DFT results

GGA-PBE run on CuGaTi₂O₆ in R3, Sn_Ga center, 1 of 4 replaced finished: a-axis length = 5.143 Å, length of lattice vector c = 14.12 Å, mean distance between the dopant and its 6 nearest neighbours = 2.154 Å, lattice volume change on a per-atom basis = 2.941 %
PET-MAD-S 1.6 (machine-learned potential) run on TaNb₂V₃N₆ in P6̄ finished: volume = 10.5 Å³ per atom
revPBE run on Ta₂O₅ in Cmmm, Ti_Ta center, 1 of 8 replaced (remark: doubtful: it includes the strain energy of another functional's geometry) finished: energy of substitution = 1.59 eV
GGA-PBE run on NbMo in I41/amd, (110) surface, 9.0 Å film (remark: doubtful: the average over energy may be far from the value at the Fermi level itself, and can even change the other way) finished: electronic density of states near the Fermi level (within about 0.2 eV) = 0.860 states/eV per atom